Calculated properties

When ordered Si₀.₅Sn₀.₅ (space group Pm-3m) is calculated with GFN1-xTB (tight binding), the elastic Debye temperature θD is 249.1 K.